Calculated properties

crystal; symmetry; system; theory; dNN(Pt–O) at q = +2 [angstrom]; distance of the Pt atom from the lattice site, charge +2 [angstrom]; dNN(Pt–O) at q = +1 [angstrom]; distance of the Pt atom from the lattice site, charge +1 [angstrom]; dNN(Pt–O) at q = 0 [angstrom]; distance of the Pt atom from the lattice site, charge 0 [angstrom]
ordered Hf0.5Zr0.5O2; P-1, No. 2; Pt dopant on a Hf site, atomically ordered alloy; hybrid DFT (HSE06); 1.92; 0.07; 1.90; 0.31; 1.95; 0.30